{"compound": "wurtzite ZnO", "space_group": "P63mc", "system": "Cu on Zn's site next to a vacancy of O, net spin 1 μB at charge 0 and 0 μB at charge -1", "method": "HISS", "remark": "one charge is never the lowest (negative U); such values missed their lab check", "reorganisation energy λ for q = 0, starting at the q = -1 equilibrium geometry [eV]": 1.07, "S (q = 0, from the q = -1 geometry)": 57, "effective phonon energy ħΩ in charge state 0, along the 0/-1 configuration coordinate [meV]": 16, "reorganisation energy λ for q = -1, starting at the q = 0 equilibrium geometry [eV]": 1.18, "S (q = -1, from the q = 0 geometry)": 48, "effective phonon energy ħΩ in charge state -1, along the 0/-1 configuration coordinate [meV]": 22}
{"compound": "gaseous P(OMe)2", "system": "name: dimethoxophosphorus", "method": "G0W0@ωB97X-D3(BJ)//ωB97X-D3(BJ)", "remark": "not checked against measurements", "binding energy of occupied level 13, counted from the highest, with levels of like energy grouped [eV]": 16.3, "binding energy of occupied level 14, counted from the highest, with levels of like energy grouped [eV]": 16.6, "binding energy of occupied level 15, counted from the highest, with levels of like energy grouped [eV]": 17.1, "binding energy of occupied level 16, counted from the highest, with levels of like energy grouped [eV]": 19.1, "binding energy of occupied level 17, counted from the highest, with levels of like energy grouped [eV]": 22.9, "binding energy of occupied level 18, counted from the highest, with levels of like energy grouped [eV]": 23.4}
{"compound": "indium zinc oxide (amorphous, 1 In per 1 Zn)", "system": "In atom (bonded to 6 O; 3.25 Å from the defect) at an O vacancy holding two H (charge 0; as two H on metals; the missing O was bonded to 3 In; nearest metals In at 1.9 Å, In at 2.3 Å, In at 2.4 Å, Zn at 3.2 Å and Zn at 3.3 Å)", "method": "r²SCAN", "remark": "such values missed their lab check, which had only other elements; a learned potential made the glass; includes a lasting rearrangement of the glass", "¹¹⁵In NQCC (C_Q) [MHz]": 170, "EFG tensor asymmetry": 0.77}
{"compound": "fluorinated MgO(111), with 13.1 bridging F per nm², after adsorbing 4.4 HF per nm²", "system": "0.92 nm² cell", "method": "r2SCAN+rVV10", "remark": "a rebuilt layer, which a real surface needn't reach", "change in the vacuum level from the unmodified surface, with potentials aligned deep in the slab [eV]": -0.92}
{"compound": "reaction CuI* + H* → Cu* + HI* on Al-terminated θ-CuAl2(001) precovered with 19.2 H per nm²", "system": "1.46 nm² cell", "method": "rev-vdW-DF2", "remark": "this method missed its lab check on clean surfaces' barriers; the layer rearranges into a higher form than its reference, and a lower one may exist; the path's real top is probably higher; only an estimate, as no saddle converged", "E_a relative to separately adsorbed reactants [eV]": 1.77}
{"compound": "reaction MoCp2Cl2* + O* → MoCpCl2* + cyclo[CH(O)CHCHCHCH]* on Mo(110) precovered with 9.1 O per nm²", "system": "1.75 nm² cell", "method": "optB88-vdW//rev-vdW-DF2", "remark": "the same calculation in rev-vdW-DF2 missed its lab check on clean surfaces' barriers; the barrier may be far too high, as the path may not begin at the reactant's lowest pose; only an estimate, as no saddle converged", "E_a relative to separately adsorbed reactants [eV]": 1.08}
{"compound": "Y-doped monoclinic Hf₀.₇₅Zr₀.₂₅O₂ (P21/c) with Y on 12.5% of cation sites and charge-compensating vacancies on 3.12% of O sites", "system": "stress-free, one quasi-random Hf21Zr7Y4O62 cell", "method": "HSE06 on r2SCAN+rVV10 geometries", "remark": "not checked against measurements", "calculated E_g (counting any defect levels) [eV]": 5.14}
{"compound": "amorphous phase of LaAlO₃", "system": "reaction Al-O + H2 → Al-H + H-O of one molecule with one Al-O bond, at one 1.76 Å bond picked as typical, with the attacked Al bonded to 4 O, and the leaving O to 2 Al and 1 La at angles of 113° and 125° to the bond", "method": "r2SCAN+rVV10", "remark": "this method missed its lab check on reaction energies; a learned potential made the glass; other bonds change too; the search is unsure in glasses with a metal; the attacked bond doesn't fully break", "reaction free energy (25 °C, 1 bar of each gas) [eV]": 2.15, "reaction free energy (400 °C, 1 bar of each gas) [eV]": 2.67, "reaction free energy (900 °C, 1 bar of each gas) [eV]": 3.38}
{"compound": "oxygen interstitial (O_i) in a-In-Ga-Zn-O with In:Ga:Zn = 4:1:1", "system": "at a site where it rests at charge 0 as a peroxide ion, with O bonded to Ga at 2.00 Å, In at 2.26 Å, Zn at 2.30 Å, and O bonded to Zn at 1.99 Å, Ga at 2.03 Å, In at 2.28 Å", "method": "HSE", "remark": "a learned potential made the glass; not checked against measurements, and a related check on crystals missed; a single hole may be bound too weakly; one site in one model; includes a lasting rearrangement of the glass", "effective correlation energy U [eV]": 0.18}
{"compound": "amorphous In-Ga-Zn oxide (In:Ga:Zn = 3:2:1)", "system": "Ga atom (bonded to 5 O at 1.86 to 1.98 Å), defect-free, quenched sample 7", "method": "r2SCAN with semicore states", "remark": "such values missed their lab check; a learned potential made the glass; the sign means little, as η is near 1", "gallium-71 quadrupolar coupling C_Q [MHz]": 9.5}
{"compound": "Ni3Al", "space_group": "Pm-3m", "system": "L12 structure", "method": "GGA-PBEsol", "a [Å]": 3.522, "measured": "a = 3.57 Å (L1_2 (γ'), 298 K, stoichiometric)"}
{"compound": "cubic diamond (C)", "system": "zirconium at a substitutional site, in its lowest form at each charge", "method": "HSE", "minimum eigenvalue of the elastic dipole tensor P(q = -1), electron chemical potential at the VBM (positive for a defect that expands the host) [eV]": 44.5, "intermediate principal value of the elastic dipole tensor (positive = expansive) for charge state -1, Fermi level at the VBM [eV]": 44.5, "elastic dipole tensor, max. principal value (q = -1, E_F at VBM, > 0 for expansion) [eV]": 54.8}
{"compound": "gaseous SiH2Me", "system": "name: dihydrido(methyl)silicon", "method": "binary-encounter-Bethe (BEB) theory on Hartree-Fock orbitals with an ωB97M-V threshold", "remark": "this method missed its lab check", "maximum total electron-impact ionization cross section [Å²]": 7.33}
{"compound": "H₃PO₄-assisted attack of water on SiF₃-OGa(OH)₂(H₂O) (a cluster representing gallium silicate) that breaks the Si–O bond in aqueous solution", "system": "3 further explicit waters, etchant at 1 mol/L, associative path", "method": "LC-ωPBE-D3(BJ)/SMD//B3LYP-D4", "remark": "this method missed its lab check; includes the metal's uptake of water; the metal may hold too few waters; forms with a further bridge, which can be much lower, were left out", "Gibbs free energy of the reactant complex relative to the separated reactants at 25 °C [kJ/mol]": -21.0, "activation free energy from the separated reactants to the first transition state (Si–O bond formation) at 25 °C [kJ/mol]": 8.2, "free energy of intermediate 1 (adduct) at 25 °C with respect to the separated reactants [kJ/mol]": 3.1, "TS2 free energy vs. free reactants (2 H transfers, 25 °C) [kJ/mol]": 4.0, "ΔG(separated reactants → adduct Int2) at 25 °C [kJ/mol]": -11.8, "G(product complex) − G(separated reactants) at 25 °C [kJ/mol]": -20.7}
{"compound": "4H-SiC", "system": "defect pair of a silicon-on-carbon antisite and a substitutional magnesium impurity at the silicon site, on the quasi-cubic site of C and the quasi-cubic site of Si, net spin 0 μB at charge 0 and 1 μB at charge -1", "method": "DD-r2SCAN", "remark": "such values missed their lab check", "luminescence band width at 0 K for capture of an electron by the defect with charge 0 [eV]": 0.36, "spectral width of the emission at T = 0 K (h⁺ capture, initial q = -1) [eV]": 0.33}
{"compound": "gaseous ZnMeBr", "system": "name: bromo(methyl)zinc", "method": "binary-encounter-Bethe (BEB) theory on G0W0 levels//ωB97X-D3(BJ)", "remark": "not checked against measurements", "σ_ion (total, electron impact, 100 eV) [Å²]": 10.1, "σ_ion (total, electron impact, 200 eV) [Å²]": 8.20, "σ_ion (total, electron impact, 500 eV) [Å²]": 5.07, "σ_ion (total, electron impact, 1000 eV) [Å²]": 3.19}